DFT results

non-crystalline InGaZnO4 formed by cooling at 3 kelvin per picosecond, O atom (bonded to 1 Ga and 2 Zn; 2.15 Å from the defect) at an O vacancy holding two H (charge +2; as one H on metal and a hydroxyl; the missing O was bonded to 2 In, 1 Ga and 1 Zn; nearest metals Ga at 1.9 Å, Zn at 2.1 Å, In at 2.3 Å, In at 2.5 Å and Zn at 3.3 Å); r2SCAN meta-GGA (remark: such values missed their lab check; a learned potential made the glass); ¹⁷O quadrupole coupling constant (C_Q): 4.87 MHz; quadrupolar asymmetry parameter ηQ: 0.33
indium zinc oxide (amorphous, 1 In per 3 Zn), O atom (bonded to 1 In and 2 Zn; 1.83 Å from the defect) at interstitial H (charge +1; as a hydroxyl; nearest metals Zn at 2.3 Å, In at 2.7 Å, Zn at 2.7 Å, Zn at 2.8 Å and In at 2.8 Å); LAK on r²SCAN geometries (remark: such values missed their lab check; a learned potential made the glass); ¹⁷O quadrupole coupling constant (C_Q): 3.49 MHz